DFT results

r2SCAN+D3(BJ) run on AcAgOSe [P4/nmm], +0.5% biaxial strain in the (110) plane finished: elastic strain energy = 0.402 meV per atom, average in-plane stress (tensile positive) = 0.608 GPa
DFT-PBEsol run on KGaTe2 [I4/mcm] (remark: without LO-TO splitting) finished: highest-frequency Γ mode without LO–TO splitting = 223 cm⁻¹
r2SCAN+D3(BJ)-ATM run on Sc5GaN6 [Cm] (remark: doubtful) finished: orientationally averaged effective hole mass (harmonic average) = 2.730 m_e
AK13 run on Na8SF6 [R-3], on the lattice of Ag8SF6 finished: calculated direct gap Eg,dir = 7.549 eV
DFT-PBEsol run on Ti2Ag2NiCuZn2 [P-4m2] finished: lowest Γ-point phonon frequency excluding acoustic modes (imaginary reported as negative) = 25.46 cm⁻¹
DFT-HSE06 run on CdHgZn2S4 [P-42m], +1.8% shear strain between [110] and [001] finished: nearest-neighbor distance averaged over all atoms = 2.408 Å, minimum first-shell distance around S = 2.364 Å, d_max from S to its first coordination shell = 2.548 Å
DFT (LDA) run on PdSnSb2 [Cmmm] finished: electronic density of states near the Fermi level (within about 0.2 eV) = 0.538 states/eV per atom, Fermi-surface average of vF = 8.011 10⁵ m/s
HSE12s run on PdGa2 [I4/mcm] finished: electronic density of states near the Fermi level (within about 0.2 eV) = 0.321 states/eV per atom
Stillinger-Weber (force field) run on CdHgZn2Se4 [P3m1], +4.5% shear strain between [11-20] and [1-100] (remark: without LO-TO splitting) finished: highest-frequency Γ mode without LO–TO splitting = 322 cm⁻¹
DFT-r2SCAN run on Sc2SSe2 [Immm] finished: lattice parameter a = 3.738 Å, cell parameter along the b axis = 5.402 Å, lattice parameter c = 11.53 Å, calculated density = 3.994 g/cc, nearest-neighbor distance averaged over all atoms = 2.633 Å, minimum first-shell distance around S = 2.602 Å
DFT-PBEsol run on Sr2Sb2O2S3 [C2/m], +2.4% biaxial strain in the (001) plane, other dimensions held finished: elastic strain energy = 9.241 meV per atom, average in-plane stress (tensile positive) = 2.696 GPa
DFT (LDA) run on ZrRuRhGa [F-43m] finished: electronic density of states near the Fermi level (within about 0.2 eV) = 0.100 states/eV per atom
DFT-r2SCAN run on CaLaAsS [R3m] finished: total (electronic + ionic) dielectric constant = 20.2
SCAN+rVV10 run on β-V2O5 [P21/m], +1.2% biaxial strain in the (001) plane finished: calculated bandgap energy = 1.67 eV [observed: unstrained V2O5 (orthorhombic, Pmmn): band gap 2.24 eV (semiconducting state, below transition temperature)]
DFT (LDA) run on K2NaRhI4Br2 [C2/m] finished: calculated bandgap energy = 1.14 eV
DFT-PBEsol run on Rh2Ga2Sn [P-3m1] finished: lowest Γ-point phonon frequency excluding acoustic modes (imaginary reported as negative) = 95.67 cm⁻¹